crystal & space group & system & theory & remark & result \\
\hline
β-Ga₂O₃ & - & Be(Ga)–Be(Ga) center & PBE0 & the host may rearrange around Be_Ga–Be_Ga(+1) & pairing energy (energy released on pairing) for Be(Ga)⁰ + Be(Ga)⁺ ⇌ (Be(Ga)–Be(Ga))⁺ 0.39 eV \\
α-Al2O3 & R-3c & C on O's site next to Zr on Al's site & DFT (r2SCAN) & C_O–Zr_Al(+7) has rearranged away from the named sites; C_O–Zr_Al(+7) may not be converged; the host may rearrange around C_O–Zr_Al(+7); C_O(+6) may not be converged & pairing energy (energy released on pairing) for C(O)⁶⁺ + Zr(Al)⁺ ⇌ (C(O)–Zr(Al))⁷⁺ -2.65 eV \\
cubic GaAs & - & Mg(Ga)–Sn(Ga) center & hybrid DFT (HSE06) & - & pairing energy (energy released on pairing) for EF at the VBM 0.28 eV; pairing energy (energy released on pairing) for EF at midgap 0.28 eV; pairing energy (energy released on pairing) for EF at the CBM 0.28 eV; pairing energy (energy released on pairing) for neutral defects 1.63 eV \\
α-quartz SiO₂ & - & F(O)–V(O) center & PBE0 & - & pairing energy (energy released on pairing) for F(O)⁺ + V(O)⁰ ⇌ (F(O)–V(O))⁺ 0.23 eV; pairing energy (energy released on pairing) for F(O)⁻ + V(O)⁰ ⇌ (F(O)–V(O))⁻ 0.21 eV \\
baddeleyite-type HfO₂ & - & F(O)–V(Hf) center & hybrid DFT (HSE06) & the host may rearrange around F_O–v_Hf(+2); a lower state of F_O–v_Hf(+2) may be missing; v_Hf(+1) can rearrange into a lower defect; the host may rearrange around v_Hf(+1); a lower state of v_Hf(+1) may be missing & pairing energy (energy released on pairing) for Fermi level at the host's own trapped hole's level -0.01 eV \\
wurtzite GaN & P6₃mc, hexagonal & B(Ga)–Ge(Ga) center & DFT (r2SCAN) & - & pairing energy (energy released on pairing) for B(Ga)⁰ + Ge(Ga)⁺ ⇌ (B(Ga)–Ge(Ga))⁺ -0.03 eV \\
monoclinic ZrO₂ & - & Sr(Zr)–V(O) center & hybrid DFT (HSE06) & - & pairing energy (energy released on pairing) for EF at midgap 1.70 eV; pairing energy (energy released on pairing) for EF at the CBM 0.03 eV \\
wurtzite AlN & P63mc & Li on Al's site next to Mg on Al's site & hybrid DFT (HSE06) & - & pairing energy (energy released on pairing) for EF at the VBM 0.34 eV; pairing energy (energy released on pairing) for EF at midgap -1.17 eV; pairing energy (energy released on pairing) for EF at the CBM -1.17 eV; pairing energy (energy released on pairing) for neutral defects 0.47 eV \\
4H-SiC & P63mc & Be on Si's site next to Mg on Si's site & DFT (r2SCAN) & Be_Si–Mg_Si(-4) may not be converged & pairing energy (energy released on pairing) for Be(Si)²⁻ + Mg(Si)²⁻ ⇌ (Be(Si)–Mg(Si))⁴⁻ -1.83 eV \\
A-type La₂O₃ & - & N(O)–Zr(La) center & PBE0 & the host may rearrange around N_O(+2) & pairing energy (energy released on pairing) for N(O)²⁺ + Zr(La)⁺ ⇌ (N(O)–Zr(La))³⁺ 0.58 eV \\
InGaZnO₄ (indium gallium zinc oxide) & P2/m, monoclinic & Li(Zn)–N(O) center, modeled as an ordered alloy & hybrid DFT (HSE06) & N_O(+4) may not be converged & pairing energy (energy released on pairing) for Li(Zn)⁻ + N(O)⁴⁺ ⇌ (Li(Zn)–N(O))³⁺ 0.93 eV \\
2H-MoS₂ & P6₃/mmc, hexagonal & C(S)–W(Mo) center & hybrid DFT (HSE06) & - & pairing energy (energy released on pairing) for EF at the VBM 0.01 eV; pairing energy (energy released on pairing) for EF at midgap 0.00 eV; pairing energy (energy released on pairing) for EF at the CBM -0.02 eV; pairing energy (energy released on pairing) for neutral defects 0.01 eV \\